DFT results

Task: estimate the MVS result for a BrCl2RbSr(100) slab (P4/mbm) (11.4 Å film).
Answer: ionization energy 7.15 eV

Q: What does HLE16 give for the (111) surface of Sc2CrH6 (Fm-3m) (3.7 Å film)?
A: The ionization energy is 3.77 eV.

Task: estimate the r2SCAN+D3(BJ) result for an Al4AsGaP4(100) slab (Imm2) (5.8 Å film).
Answer: ionization energy 5.67 eV

Task: estimate the HSE03+SOC result for an ultrathin sheet of GeTe (P3m1) (2 layers) (remark: doubtful: this k-mesh is coarse for a metal).
Answer: ionization energy 5.04 eV